Calculated properties

## CaGe2, (11-20) film, about 10 Å thick, with Sr for the outermost Ca
DFT-PBEsol results
⟨dNN⟩: 2.663 Å
thickness d from the bottommost to the topmost atom: 8.527 Å
substituent–host nearest-neighbor distance in the film: 3.052 Å

## Zr6AlO (R-3), (11-20) surface, 8.4 Å film
DFT-r2SCAN results
⟨dNN⟩: 2.327 Å
film thickness t from the outermost nuclear positions: 7.348 Å
shortest interatomic distance: 2.123 Å

## Ca₂LaY (No. 99), (1 1 0) surface, 7.9 Å thick
DFT-r2SCAN results
⟨dNN⟩: 3.581 Å
film thickness t from the outermost nuclear positions: 5.686 Å
shortest interatomic distance: 3.340 Å

## HgIn₂PbCl₄ (No. 12), (0 1 0) surface, 10.8 Å thick
DFT-HSE06 results
⟨dNN⟩: 2.889 Å
film thickness t from the outermost nuclear positions: 9.468 Å
shortest interatomic distance: 2.681 Å

## Ca₂GaSi (No. 38), (0 1 0) surface, 6.6 Å thick
DFT-r2SCAN results
⟨dNN⟩: 2.784 Å
film thickness t from the outermost nuclear positions: 4.387 Å
shortest interatomic distance: 2.437 Å

## Pd4Ag3Ga (I4/mmm), (100) surface, 6.2 Å film
DFT-r2SCAN results
⟨dNN⟩: 2.643 Å
film thickness t from the outermost nuclear positions: 4.750 Å
shortest interatomic distance: 2.517 Å

## Pt₅Cu₂Ga (No. 55), (1 0 0) surface, 13.4 Å thick
DFT-r2SCAN results
⟨dNN⟩: 2.575 Å
film thickness t from the outermost nuclear positions: 12.59 Å
shortest interatomic distance: 2.468 Å

## MgMnPd6 (I4mm), (100) surface, 7.8 Å film
DFT-PBEsol results
⟨dNN⟩: 2.677 Å
film thickness t from the outermost nuclear positions: 6.010 Å
shortest interatomic distance: 2.634 Å

## tetragonal FeSi₂, (1 0 1) surface, 7.1 Å thick
DFT-r2SCAN results
⟨dNN⟩: 2.268 Å
film thickness t from the outermost nuclear positions: 5.624 Å
shortest interatomic distance: 2.233 Å

## Mg₆InBi₅ (No. 2), (0 1 0) surface, 6.5 Å thick
DFT-PBEsol results
⟨dNN⟩: 2.913 Å
film thickness t from the outermost nuclear positions: 4.895 Å
shortest interatomic distance: 2.869 Å

## Sc₅NiAg₄ (No. 123), (1 1 0) surface, 9.3 Å thick
DFT-r2SCAN results
⟨dNN⟩: 2.756 Å
film thickness t from the outermost nuclear positions: 7.416 Å
shortest interatomic distance: 2.490 Å

## Mg₄Sc₃Ag (No. 123), (1 1 0) surface, 4.9 Å thick
DFT-r2SCAN results
⟨dNN⟩: 2.945 Å
film thickness t from the outermost nuclear positions: 3.418 Å
shortest interatomic distance: 2.796 Å

## Zn₅S₂SeTe₂ (No. 160), (112̄0) surface, 6.0 Å thick
DFT-HSE06 results
⟨dNN⟩: 2.409 Å
film thickness t from the outermost nuclear positions: 4.810 Å
shortest interatomic distance: 2.264 Å

## NbInS₂ (No. 187), (112̄0) surface, 9.8 Å thick
DFT-r2SCAN results
⟨dNN⟩: 2.530 Å
film thickness t from the outermost nuclear positions: 8.570 Å
shortest interatomic distance: 2.368 Å

## ReTe₂ (No. 2), 2D form, layer count 2
HSE06+D3 results
⟨dNN⟩: 2.632 Å
thickness d from the bottommost to the topmost atom: 11.15 Å
average layer-to-layer distance: 7.047 Å

## α-ZrI₂, 2D form, 1-layer slab
HSE06+D3 results
⟨dNN⟩: 2.919 Å
thickness d from the bottommost to the topmost atom: 4.378 Å
length of lattice vector a: 3.720 Å
b lattice parameter: 6.850 Å

## CrAsSe (No. 198), (0 0 1) surface, 12.1 Å thick
DFT-PBEsol results
⟨dNN⟩: 2.443 Å
film thickness t from the outermost nuclear positions: 10.41 Å
shortest interatomic distance: 2.406 Å

## TiPdNiGa (No. 216), (1 1 0) surface, 4.2 Å thick
DFT-r2SCAN results
⟨dNN⟩: 2.430 Å
film thickness t from the outermost nuclear positions: 2.349 Å
shortest interatomic distance: 2.339 Å

## MgPtIn (No. 216), (1 1 0) surface, 13.4 Å thick
DFT-r2SCAN results
⟨dNN⟩: 2.687 Å
film thickness t from the outermost nuclear positions: 11.16 Å
shortest interatomic distance: 2.638 Å

## PbSnS₂ (No. 164), (101̄0) surface, 11.9 Å thick
DFT-r2SCAN results
⟨dNN⟩: 2.685 Å
film thickness t from the outermost nuclear positions: 11.60 Å
shortest interatomic distance: 2.609 Å

## CaPtGa₂ (No. 63), (0 0 1) surface, 10.4 Å thick
DFT-r2SCAN results
⟨dNN⟩: 2.624 Å
film thickness t from the outermost nuclear positions: 9.538 Å
shortest interatomic distance: 2.519 Å

## RbLiZnO2 (I-4m2), (100) surface, 7.0 Å film
DFT-HSE06 results
⟨dNN⟩: 2.100 Å
film thickness t from the outermost nuclear positions: 7.660 Å
shortest interatomic distance: 1.863 Å

## RhCoPt₂ (No. 166), (112̄0) surface, 5.4 Å thick
DFT-PBEsol results
⟨dNN⟩: 2.489 Å
film thickness t from the outermost nuclear positions: 3.945 Å
shortest interatomic distance: 2.400 Å

## TiCoAgAl (No. 99), (1 1 0) surface, 4.0 Å thick
DFT-r2SCAN results
⟨dNN⟩: 2.444 Å
film thickness t from the outermost nuclear positions: 2.358 Å
shortest interatomic distance: 2.284 Å